RPA@r²SCAN gives CoPdO3 in R3c (R3 order with 100% unlike pairs) a configurational energy (R$\bar{3}$ ordering taken as zero) of 16.52 meV per atom. OFR2 gives Hf$_{6}$NO in P3, no. 143 (remark: doubtful: it includes the strain energy of another functional's geometry) a configurational energy (R$\bar{3}$ ordering taken as zero) of 1.558 meV per atom. hybrid DFT (HSE06) gives WTeO$_{6}$ in P3, no. 143 (remark: doubtful: it includes the strain energy of another functional's geometry) a configurational energy (R$\bar{3}$ ordering taken as zero) of -1.100 meV per atom. MACE-MPA-0 (machine-learned potential) gives the cadmium lanthanum manganese oxide CdLa$_{2}$MnO$_{6}$ in R3, no. 146 (ordered, space group R3, 43% unlike pairs) a configurational energy (R$\bar{3}$ ordering taken as zero) of 60.42 meV per atom.